| crystal | space group | system | theory | remark | result |
|---|---|---|---|---|---|
| Sr3Ga2O6 | R-3c | - | HSE | - | lattice constant a 9.865 Å; lattice constant c 12.30 Å; density 4.788 g/cm³; mean distance to the nearest neighbour 1.964 Å |
| ordered Al$_{0.75}$Ga$_{0.25}$SF | P3m1, trigonal | - | r²SCAN+rVV10 | - | mean electron effective mass 0.37 electron masses |
| YAu$_{2}$Ga$_{2}$ intermetallic | P4/nmm, tetragonal | in the YCu$_{2}$Ga$_{2}$ lattice | r²SCAN | doubtful | density of states within about 0.2 eV of the Fermi level 0.384 states/eV per atom |
| FeMnNi$_{3}$ intermetallic | Imm2, orthorhombic | - | GGA-PBEsol | - | volume 10.8 Å³ per atom |